Computed values

wurtzite MgO (space group P63mc), (11-20) surface, 5.0 Å film | MACE-MPA-0+D3(BJ) (machine-learned potential) | surface energy 1.71 J/m²; vs expt.: MgO (Fm-3m): mean surface energy 1 J/m² (298 K, in vacuum or inert gas)
ordered Si₀.₅Ge₀.₅ (space group C2/c, monoclinic), (001) surface plane, 7.2 Å layer with hydrogen surface passivation | r2SCAN meta-GGA | surface energy relative to the bulk and H2 molecules 0.180 J/m²
GeSiO4 (space group I41md), (110) surface, 4.3 Å film | HSE06@PBE | computed smallest direct gap 4.995 eV
Ge₂Al₂Se₅ (space group P-3m1, trigonal) | rVV10 | lattice constant a 3.858 Å | lattice constant c 15.97 Å | density 4.792 g/cm³ | mean distance to the nearest neighbour 2.689 Å | mean spacing of the layers 15.97 Å
InGaNAs (space group P3m1, trigonal), (11-20) surface plane, thickness t = 3.8 Å | DFT (PBE) | ionization energy 5.29 eV
3R-molybdenum(IV) sulfide, nanosheet, 1-layer-thick film | HSE06 hybrid DFT (remark: doubtful: the step to a band edge, which was taken from another method's bands, may not hold here) | computed band gap 2.41 eV
rutile chromium(IV) oxide, (100) surface plane, thickness t = 11.0 Å | DFT (PBEsol) | work function 6.01 eV
AgCuIn4 (space group Cmme), (110) surface, 4.7 Å film | DFT (PBEsol) | mean distance to the nearest neighbour 2.701 Å | distance between the film's outermost nuclei 3.322 Å | shortest distance between two atoms 2.405 Å
Ga₂AlP₂Sb (space group P3m1, trigonal), (11-20) surface plane, thickness t = 6.0 Å | PBE+D3 | ionization energy 4.97 eV
Co2Cu3 (space group Immm) | PET-OMat-S (machine-learned potential) | lowest optical phonon at the zone centre (negative if imaginary) 91.92 cm⁻¹
GaAl₄P₂Sb₃ (space group Cm, monoclinic), substitutional Te impurity at the P site (Te_P) (site 1 of 2), on 1 of 6 sublattice sites | PBE+D3 (remark: doubtful) | net spin moment of the cell 0.000 μB | largest spin moment on one atom 0.000 μB
BN (boron nitride) (space group P-6m2, hexagonal) | GLLB-SC | electron effective mass 0.85 electron masses
In₂AlP₂As (space group P3m1, trigonal) | DFT (PBEsol) (remark: doubtful) | mean electronic relative permittivity 11.35 | long-wavelength refractive index (mean over directions) 3.368
TiSi₂ (titanium disilicide), film, in (001) orientation,, thickness ≈ 9 Å | SCAN | density of states within about 0.2 eV of the Fermi level 0.717 states/eV per atom
In₂Ga₂AlAs₅ (space group R3m, rhombohedral) | DFT (PBE) (remark: without LO-TO splitting) | highest zone-center phonon 349 cm⁻¹
WVS₄ (space group P-6m2, hexagonal) | PBE+D3(BJ) | formation energy -0.97 eV per atom
Sc₅InN₆ (space group P-3m1, trigonal), substitutional Sn impurity at the In site (Sn_In), on 1 of 4 sublattice sites | rev-vdW-DF2 (remark: doubtful: it includes the strain energy of another functional's geometry) | substitution energy 0.54 eV
Zr₄WC₅ (space group R-3m, rhombohedral), neutral H interstitial (Hᵢ), periodic cell with 30 atoms | r2SCAN meta-GGA | density of states within about 0.4 eV of the Fermi level 0.164 states/eV per atom
ordered Sn₀.₅Ge₀.₅Se₂ (space group P-3m1, trigonal) | r2SCAN+rVV10 | density of states within about 0.4 eV of the Fermi level 0.249 states/eV per atom
BiSbNb₂Cl₁₆ (space group C2, monoclinic) | MACE-MPA-0+D3(BJ) (machine-learned potential) | bulk modulus 9 GPa
Li₂TaNbO₆ (space group R3, rhombohedral), substitutional W impurity at the Nb site (W_Nb), on 1 of 4 sublattice sites | HSE06 hybrid DFT | computed widest gap near the Fermi level 4.084 eV | computed gap between filled and empty levels 0.000 eV
ZrCoBi (space group F-43m, cubic), neutral Bi-on-Co antisite (Bi_Co), periodic cell with 24 atoms | RPBE | computed gap between filled and empty levels 0.000 eV
delta-WN (space group P-6m2), neutral B interstitial, 36-atom cell, W-rich | MACE-MPA-0 (machine-learned potential) | formation energy 4.81 eV
rock-salt thallous bromide (space group Fm-3m, cubic), (001) surface plane, thickness t = 16.9 Å | DFT (PBE) | surface energy 0.07 J/m²
CoNiAl₂ (space group Imm2, orthorhombic), neutral vacant Co site (Va_Co) (site 3 of 3), supercell size: 24 atoms, reference: pure elements | DFT (PBE) | formation energy 0.76 eV
tetragonal hafnium dioxide, (100) surface plane, thickness t = 5.4 Å | DFT-LDA | ionization energy 5.04 eV
CsBrF₄ (caesium tetrafluorobromate) (space group C2/m, monoclinic), substitutional Se impurity at the Br site (Se_Br) (site 2 of 2), on 1 of 4 sublattice sites | rev-vdW-DF2 (remark: doubtful: it includes the strain energy of another functional's geometry) | substitution energy -1.35 eV
HfSSe (space group P21/m), sheet, 1 layer | PBE+D3(BJ) | ionization energy 5.77 eV
HfZrS₂Se₂ (space group Cm, monoclinic), nanosheet, 2-layer slab | HSE06@PBE (remark: doubtful) | ionization energy 6.18 eV
ordered W₀.₂₅Mo₀.₇₅ (space group C2/m, monoclinic) | r2SCAN meta-GGA | volume 15.8 Å³ per atom
TiNbRu₂ (space group P4/mmm, tetragonal), (110) surface plane, thickness t = 6.6 Å | DFT (PBE) | surface energy 2.28 J/m²
K₂TaNbO₆ (space group Fm-3m, cubic), substitutional Na impurity at the K site (Na_K), on 1 of 8 sublattice sites | DFT (PBEsol) (remark: doubtful: the cell's symmetry or starting geometry may have kept it from a lower structure) | substitution energy 0.28 eV